Simulation summary

h-BN, N_B-B_N complex, at the measured lattice, charge -1, spin 1/2, about C1 symmetry, nucleus: B with 2 N at 1.38 to 1.47 Å and 1 B at 1.60 Å, 1.6 Å from the atom with the most spin / hybrid DFT (HSE06) (remark: this charge is never the stable one; in a test radical the isotropic part was over 25% off the all-electron value) / principal ¹¹B hyperfine value (smallest in size): -20.9 MHz / principal ¹¹B hyperfine value (middle in size): -22.4 MHz / principal ¹¹B hyperfine value (largest in size): 27.8 MHz / core-polarization part of the isotropic ¹¹B hyperfine coupling: -21.7 MHz